{"compound": "Ga3Al2Sb2As3", "space_group": "Imm2", "method": "PBE", "me* [m₀]": 0.03}
{"compound": "titania", "space_group": "P3_221, #154", "system": "+1.6% (0001) biaxial strain", "method": "PBEsol", "me* [m₀]": 1.14, "observed": "unstrained TiO2 (anatase, I41/amd): electron mass = 1 m_e (smallest effective mass, slightly oxygen-deficient)"}
{"compound": "barium zirconium tin oxide (Ba2ZrSnO6)", "space_group": "P4/mmm, #123", "method": "PBEsol", "me* [m₀]": 0.31}
{"compound": "ZrGe2O6", "space_group": "C222, #21", "method": "PBE", "me* [m₀]": 0.89}
{"compound": "PZT 50/50", "space_group": "Imm2, #44", "method": "PBEsol+U", "me* [m₀]": 0.31}
{"compound": "Ga2Al2P3As", "space_group": "Cm, #8", "system": "+1.5% strain applied along the [001] axis", "method": "PBE", "me* [m₀]": 0.14}
{"compound": "SnSiO4", "space_group": "C2, #5", "method": "LDA", "me* [m₀]": 0.59}
{"compound": "ZnSnBr6", "system": "sheet, +2% biaxial strain in its plane", "method": "RPBE+D3", "remark": "doubtful: the differences between the cells may be largely numerical noise or rounding", "me* [m₀]": 1.23}
{"compound": "InGaS2", "space_group": "P-6m2", "method": "PBE+D3(BJ)", "me* [m₀]": 0.16}
{"compound": "SnSiGeO6", "space_group": "P1, #1", "system": "-3% (001) biaxial strain", "method": "PBE", "me* [m₀]": 0.48}
{"compound": "Cs2Pb2Br3I3", "space_group": "Pmmm, #47", "system": "P = 1 GPa", "method": "PBE", "me* [m₀]": 0.13}
{"compound": "Mg4Zn3O7", "space_group": "Cm", "system": "-3% uniaxial strain along [001]", "method": "PBEsol", "me* [m₀]": 0.28}